With r2SCAN, we obtain for the (110) surface of TaN in Fm-3m (15.5 Å slab, a cut that shares one atomic plane's atoms between the two sides, with N outermost on one side and Ta on the other, reconstructed in a cell of 3.11 × 8.79 Å, on the side cut with Ta outermost, for the N atom 0.34 Å below the outermost atom) (remark: in r2SCAN the structure is unstable, or nearly so, even before it's strained; may depend on the slab's thickness; r2SCAN probably overstates the clean faces' magnetism; the clean faces are a reconstruction, which may need heat to form; the slab may have begun to change phase, so it may depend on the thickness; the slab has begun to turn into another phase) a Bader charge of -1.62 e and a shortest N-Ta distance of 1.992 Å. With r2SCAN, we obtain for a cubic NaCl(210) slab in Fm-3m, No. 225 (16.3 Å thick slab, stepped cleavage, 5.60 × 12.52 Å surface cell, Na atom 0.16 Å below the topmost atom) a Bader charge of 0.89 e and a shortest Na-Cl distance of 2.681 Å. Calculations on a hexagonal ZrB₂(11-20) slab in P6/mmm, No. 191 (AlB₂-type structure, 15.8 Å thick slab, stepped surface, 5.49 × 7.10 Å cell, one of the two faces, B atom 0.95 Å below the topmost atom) with r2SCAN yield a Bader charge of -0.69 e and a shortest B-B distance of 1.672 Å.